silicon-I, substitutional Mg impurity (MgSi), N↑ − N↓ equivalent to 2 μB at q = 0 and 1 μB at q = -1
functional: DD-r2SCAN
remark: the spin is unsure
mass-weighted structural difference ΔQ = (Σ m_i ΔR_i²)^½ between charge states 0 and -1: 1.36 amu^½ Å
max. atomic displacement, 0/-1: 0.10 angstrom

amorphous mixed oxide of indium, gallium and zinc in the atomic proportions 3:2:1, In atom (bonded to 5 O; 2.86 Å from the defect) at an O vacancy (charge 0; the missing O was bonded to 2 In and 2 Ga; nearest metals In at 1.9 Å, Ga at 2.2 Å, In at 2.3 Å, Ga at 2.4 Å and In at 2.9 Å)
functional: r²SCAN
remark: such values missed their lab check, which had only other elements; a learned potential made the glass
¹¹⁵In nuclear quadrupole coupling constant (C_Q): 87 MHz
electric field gradient asymmetry parameter: 0.35

quartz (silica) (space group No. 154), S–F defect pair (S(O)–F(i)), charge state +1
functional: r²SCAN
remark: such values missed their lab check
initial-state chemical shift of the oxygen 1s binding energy for one atom 2.6 Å from the centre of the defect, referenced to the perfect lattice: 1.45 eV
O 1s BE shift vs. the defect-free crystal in the initial-state approximation (single atom 2.7 Å from the defect centre, 3rd highest in value of 3 environments at this distance): 0.64 eV
oxygen 1s initial-state chemical shift in binding energy, referenced to the perfect lattice, for the atom with the 2nd highest value among 3 distinct kinds lying 2.7 Å from the centre of the defect: 0.93 eV
initial-state ΔE_B(O 1s), defective minus perfect crystal, for a single atom 2.7 Å from the defect centre (highest signed value of 3 site types there): 1.40 eV
initial-state O 1s core-level binding-energy shift relative to the perfect crystal (single atom 3.1 Å from the defect center, lower value of the 2 inequivalent sites at that distance): 0.63 eV
initial-state ΔE_B(O 1s) w.r.t. perfect crystal (one atom at r = 3.1 Å from defect center, higher-valued of 2 site types at this r): 1.45 eV

zinc-blende indium phosphide (space group No. 216), B substitutional on In (BIn), defect with full tetrahedral symmetry, q = 0
functional: HSE06 at r2SCAN's lattice
B–P separation averaged over 4 neighbours of the defect's boron atom (64-site supercell, single-k-point sampling): 2.102 angstrom

amorphous Al2O3 with 7.2 OH per nm², Cl atom (no bond to the surface; accepting 4 H bonds from O) of reacted SiMe2Cl2 (split into C2H6ClSi (on O) and Cl (with no bond to the surface)), coverage 0.90 per nm²
functional: r2SCAN on r2SCAN+rVV10 geometries
remark: one small patch, and a learned potential made the glass; the surface is metastable, as it has a lower form; other products may be lower
initial-state Bader charge of Cl (no core hole): -0.75 e
Bader atomic charge q(Cl) in the core-hole final state, hole charge counted: 0.03 e
extra electrons in the adsorbate's Bader volumes with the core hole relative to the ground state (overestimate of charge transfer): 0.18

gaseous GeHBr3, name: tribromogermane
functional: ωB97M-V//ωB97X-D3(BJ)
remark: not checked against measurements
adiabatic IP: 10.19 eV
electron affinity at the fixed neutral geometry: 0.47 eV
EA_ad: 1.74 eV
vertical detachment energy of the anion: 3.22 eV

CH2NH2/MoSi2(10-11) (hexagonal phase, Si termination)
functional: RPBE//rev-vdW-DF2
remark: the same calculation in rev-vdW-DF2 missed its lab check; the surface itself rearranges
formation energy (gas-phase references: CH4, NH3, H2): 1.14 eV

reaction Ru(cyclo[C(C(CH3)2)CHCHC(CH3)CHCH])* → Ru* + cyclo[C(C(CH3)2)CHCHC(CH3)CHCH]* on Ru(0001)
functional: r2SCAN+rVV10//rev-vdW-DF2
remark: the same calculation in rev-vdW-DF2 missed its lab check; the barrier may be too low, as DFT didn't follow the whole path
E_a from the adsorbed reactant: 0.43 eV

dissociative electron attachment to gas-phase SO2(OH) yielding SO(OH)⁻ + O
functional: B2GP-PLYP-D3(BJ)//ωB97X-D3(BJ)
remark: not checked against measurements
reaction threshold energy from thermochemistry at 0 K: 2.71 eV

reaction Cu(hfac)2* → Cu(hfac)* + hfac* on Al-terminated θ-CuAl2(001) precovered with 2.7 C2H5 per nm², 1.83 nm² cell, hfac: hexafluoroacetylacetonate
functional: optB88-vdW//rev-vdW-DF2
remark: the same calculation in rev-vdW-DF2 missed its lab check on clean surfaces' barriers; the surface itself rearranges; it may split as it lands; DFT didn't follow the whole path
E_a from the adsorbed reactant: 0.28 eV

Se_P substitutional impurity in free-standing 2D black phosphorus (phosphorene)
functional: rev-vdW-DF2
most stable charge state for E_F at midgap: 0.00 e

perovskite modification of SrTiO3, (110) film at +1% biaxial strain, space group Cc, pseudocubic axes a ≤ b
functional: r2SCAN+rVV10
remark: not checked against measurements; its symmetry isn't settled; omits the quantum motion that keeps real SrTiO3 non-polar
polar displacement parallel to a averaged over titanium sites: 0.027 angstrom
mean Ti polar displacement ⟨u_b⟩: 0.027 angstrom
polar displacement parallel to c averaged over titanium sites: 0.091 angstrom

4H-silicon carbide (space group No. 186), Au substitutional on Si (AuSi), h configuration on the Si sublattice, M(q = -1) = 2 μ_B, M(q = -2) = 1 μ_B
functional: HISS
remark: from an extrapolated curve; such barriers missed their lab check, and real ones can be far lower
height of the crossing point above the initial-state minimum in the configuration coordinate diagram, electron capture at q = -1: 0.78 eV

InGaZnO4 in a low-density amorphous state at 5.24 g/cm³, O atom (bonded to 2 In and 1 Ga; 2.70 Å from the defect) at an O vacancy holding two H (charge 0; as two H on metals; the missing O was bonded to 2 Ga and 1 Zn; nearest metals Ga at 1.9 Å, Zn at 2.1 Å, Ga at 2.2 Å, In at 3.4 Å and Ga at 3.7 Å)
functional: r²SCAN
remark: such values missed their lab check; a learned potential made the glass
¹⁷O QCC (C_Q): 5.69 MHz
electric field gradient asymmetry parameter: 0.48

formation of H2O and GeHF(SiH3)(OSiH3) from H2O2 and GeHF(SiH3)2 in aqueous solution, in pure water, 1 M undissociated molecules, continuum solvation only
functional: LC-ωPBE-D3(BJ)/SMD//B3LYP-D4
remark: checked against only a few measurements
ΔG_rxn at 25 °C: -437.9 kJ/mol

rutile modification of TiO2, (100) film at +2% biaxial strain, space group Pnn2, the ideal rutile cell's axes
functional: r2SCAN+rVV10
remark: not checked against measurements; functionals disagree on how polar it is; undoped rutile TiO2 comes out much too soft
polar displacement parallel to a averaged over titanium sites: 0.000 angstrom
mean Ti polar displacement ⟨u_b⟩: 0.000 angstrom
polar displacement parallel to c averaged over titanium sites: 0.077 angstrom